formula  system  method  remark  log10(A / s⁻¹) for the reaction from the adsorbed state at 250 °C
clean Ru(0001)  reaction [CH3O3S]* + HfCl4 → Cl* + [CH3O3S]HfCl3* at a full inhibitor layer of methanesulfonic acid (bound by MeSO3H → CH3SO3* + ½ H2; 5.7 per nm²), less one molecule per cell,, in-plane cell area 1.57 nm², pressure of the gas 10 Pa  transition-state theory on r2SCAN+rVV10  not checked against measurements; from a constrained structure, not a true saddle; the top may be a constrained point on the way into the layer; with estimated vibrations  13.2